First-principles data

bismuth uranium tantalum oxide BiUTaO6 in P-1
functional: DFT-PBEsol
cell volume per atom: 13.2 Å^3/atom